Computed values

At the hybrid DFT (HSE06) level, Ge5C3 (I-42m) shows a theoretical minimum vertical band gap of 0.963 eV.